Calculated properties

We ran r2SCAN+rVV10 on an individual N atom on the (0001) surface of Ru and found that its shortest interatomic distance to Ru at the equilibrium adsorption site (lowest in energy) is 1.91 Å, its adatom height at the lowest-energy site, relative to the outermost atom of the clean surface is 1.04 Å, its Bader charge in the most favourable adsorption site is -0.92 e, its adatom local spin magnetic moment, magnitude, by Hirshfeld analysis at the energetically most favorable site is 0.00 Bohr magnetons and its E(hcp) − E(fcc) is -0.673 eV.